First-principles data

3C-SiC [F-43m], W_Si, total magnetization (μB): 0 for q = +2, 1 for q = +1; HSE (remark: such energies were too low in their lab check); vertical emission energy if radiative (electron capture at charge +2) 0.80 eV; vertical photoionization energy (electron release from charge +1) 1.45 eV; vertical emission energy if radiative (hole capture at charge +1) 0.78 eV; vertical photoionization energy (hole release from charge +2) 1.43 eV
breaking of the Si-N bond by F⁻(aq) in silicon nitride modeled as the cluster Si(NH2)2(OH)-NHSiH3, no extra explicit waters, [etchant] = 1 mol/L, by an associative mechanism; ωB97M-V/SMD//B3LYP-D4 (remark: this method missed its lab check; with so few waters the separated reactants lie too high, so the etchant seems too reactive); electronic energy of the reactant complex relative to the separated reactants -48.5 kJ/mol; electronic energy of the first transition state relative to the separated reactants (Si-F forms) -22.2 kJ/mol; electronic energy of the intermediate relative to the separated reactants (adduct) -62.7 kJ/mol; electronic energy of the second transition state relative to the separated reactants (Si-N breaks and H transfer) 22.4 kJ/mol; electronic energy of the product complex relative to the separated reactants -62.1 kJ/mol
monoclinic ZrO2 [P2_1/c], F_O-Nb_Zr pair, charge +1, spin 1/2, on the O site with 3 Zr at a mean 2.09 Å, about C1 symmetry, nucleus: Zr with 7 O at 2.05 to 2.26 Å, 3.4 Å from the atom with the most spin; DD-PBE0 on HSE06 geometries; net spin on the atom (in its Voronoi cell) 0.003 electrons
wurtzite GaN [P6_3mc], Mn_Ga-Va_Ga pair, net charge -3, S = 2 spin state, roughly Cs-symmetric; HSE (remark: may be spin-contaminated); net spin on all the Ga atoms 0.11 electrons; net spin on all the Mn atoms 4.00 electrons; net spin on all the N atoms -0.11 electrons
β-Si3N4(10-10) with surface group densities of 4.5 nm⁻² for NH2 and 4.5 nm⁻² for NH, etch step (*N)SiF3 + H2O(g) → *NH + SiF3(OH)(g) (H2O breaking the last Si-N back bond; once the site has reacted with 2 HF; the site also has a dative bond to *NH2), 1.32 nm² surface cell; r2SCAN+rVV10; length of the new N-H bond in the product 1.02 Å
hexagonal ZrB2 [P6/mmm], oxygen diffusing interstitially; r2SCAN+rVV10 on rescaled r2SCAN geometries (remark: not checked against measurements); migration barrier for diffusion in three dimensions (without zero-point energy) 1.17 eV; migration barrier for diffusion in three dimensions (with zero-point energy from r2SCAN) 1.13 eV
gaseous Sc(NCO)3, name: tris(isocyanato)scandium; binary-encounter-Bethe (BEB) theory on G0W0 levels//ωB97X-D3(BJ) (remark: not checked against measurements); electron-impact ionization rate coefficient (Maxwellian electrons, kT = 2 eV) 2.3e-16 m³/s; electron-impact ionization rate coefficient (Maxwellian electrons, kT = 3 eV) 2.2e-15 m³/s; electron-impact ionization rate coefficient (Maxwellian electrons, kT = 5 eV) 1.7e-14 m³/s; electron-impact ionization rate coefficient (Maxwellian electrons, kT = 10 eV) 9.9e-14 m³/s
MoOCl4 adsorbate on Si(111) with a complete Si–H termination layer, undissociated, 0.87 molecules/nm²; r2SCAN+rVV10 (remark: the gap nearly closes, so it's sensitive to the cell and method); net Bader charge on the adsorbate -0.36 e; vacuum level shift on adsorption 1.35 eV; magnitude of the adsorbate's Hirshfeld spin moment 0.38 μB
cubic InAl3P4 [P-43m], Zn_In, ordered phase of the alloy; HSE; distance from the Zn atom to its nearest neighbour, P (charge 0) 2.36 Å; displacement of the Zn atom from the lattice site (charge 0) 0.06 Å; distance from the Zn atom to its nearest neighbour, P (charge -1) 2.39 Å; displacement of the Zn atom from the lattice site (charge -1) 0.00 Å
amorphous indium zinc oxide with an atomic In:Zn ratio of 1:3, O atom (bonded to 1 In and 3 Zn; 2.77 Å from the defect) at an O vacancy (charge 0; the missing O was bonded to 4 Zn; nearest metals Zn at 1.2 Å, Zn at 1.5 Å, Zn at 2.6 Å, Zn at 3.0 Å and Zn at 3.0 Å); LAK on r2SCAN geometries (remark: such values missed their lab check; a learned potential made the glass; it may ionize in a larger cell; includes a lasting rearrangement of the glass); quadrupole coupling C_Q of ¹⁷O 2.61 MHz
SiH3Cl adsorbed on Cl-precovered (9.2 nm⁻²) Si-terminated TaSi2(10-12), surface cell area 1.53 nm²; optB88-vdW//rev-vdW-DF2 (remark: the same calculation in rev-vdW-DF2 missed its lab check on clean surfaces; the surface itself rearranges; the layer rearranges into a lower form than its reference; it may split as it lands; may include a further rebuilding of the surface; the layer is metastable; it binds differently on the clean surface); change in adsorption energy from the clean surface (positive if weaker) 0.45 eV
gaseous CNMe, name: methyl isocyanide; binary-encounter-Bethe (BEB) theory on G0W0 levels//ωB97X-D3(BJ) (remark: not checked against measurements); electron energy at the peak of the ionization cross section 80 eV